a NiBiTe(11-20) slab [P3m1] (4.0 Å slab) was studied in HSE06 hybrid DFT (remark: doubtful: it includes the strain energy of another functional's geometry), where its surface energy γ equals 0.48 J/m^2.
a LaSO(110) slab [Cmce] (5.4 Å slab) was studied in HSE06@PBE, where its ionisation energy equals 4.65 eV.
Ti4CrGe3 [I4/mcm] was studied in r2SCAN meta-GGA, where its heat of formation equals -0.60 eV per atom.
Y4SiGeS2 [I-4m2] was studied in r2SCAN meta-GGA, where its lattice parameter a equals 5.714 Å, its c lattice constant equals 11.46 Å, its density ρ equals 4.620 g/cm³, its average nearest-neighbor distance equals 2.857 Å and its minimum atomic pair distance r<sub>min</sub> equals 2.857 Å.
Sc<sub>2</sub>Ti<sub>2</sub>Sn<sub>2</sub>O [I4/mmm] was studied in DFT (PBEsol), where its mean density of states in a window of roughly ±0.4 eV centred on E<sub>F</sub> equals 0.827 states/eV per atom.
Within r²SCAN-L, a neutral N interstitial in Ni4Ga3Ge [R3] (32-atom cell, from the pure elements) (remark: doubtful: it includes the strain energy of another functional's geometry) is found to have an E<sub>f</sub> of 2.93 eV.
In substituting for Ag in MoPd9Ag2 [P4/mmm] (1 in 4) was studied in r2SCAN meta-GGA, where its lattice parameter a equals 3.929 Å, its c lattice constant equals 11.94 Å, its average distance from the dopant site to its 12 nearest neighbors equals 2.824 Å and its per-atom volume change ΔV/V<sub>0</sub> equals 0.604 %.
Within PET-OMat-S (machine-learned potential), SrZnGe [P-6m2] is found to have an elastic modulus C<sub>44</sub> of 24.45 GPa, an isotropic Poisson ratio (VRH) of 0.205, a polycrystalline P-wave velocity of 4.163 km/s, a polycrystalline transverse sound velocity of 2.536 km/s and a θ<sub>D</sub>^el of 284.1 K.